mTASK run on 3R delafossite YCuO2, +2.4% biaxial strain in the (10-10) plane finished: calculated VBM–CBM gap = 3.47 eV [observed: unstrained YCuO2 (phase not stated): optical gap 3.5 eV]
HSE run on PbCd2ZnSe4 (Cm), +1.6% biaxial strain in the (010) plane finished: calculated VBM–CBM gap = 0.94 eV
mBJ run on BaSrZr2O6 (Amm2), +2% biaxial strain in the (100) plane, other dimensions held finished: calculated VBM–CBM gap = 4.24 eV
optB88-vdW run on Ga2ScAlO6 (C2/m), on the lattice of Lu2ScAlO6 finished: calculated VBM–CBM gap = 0.95 eV
r²SCAN run on B19 TiPd (Pmma), +1% uniaxial strain along [001] finished: calculated VBM–CBM gap = 0.00 eV
HSE03 run on CoSnAl2 (Cmcm), on the lattice of CoGaAl2 finished: calculated VBM–CBM gap = 0.00 eV
HSE run on fcc Ir (Fm-3m), +1.5% shear strain between [110] and [001] finished: calculated VBM–CBM gap = 0.00 eV [observed: unstrained Ir (fcc, Fm-3m): band gap 0 eV (a metal, no gap)]
r²SCAN run on Sr2NiO2Cl2 (I4/mmm), spins ferromagnetic finished: calculated VBM–CBM gap = 0.00 eV